Computed values

Bi2Sn2O7 (Cc)
functional: DFT (r2SCAN)
energy of formation: -1.63 eV/atom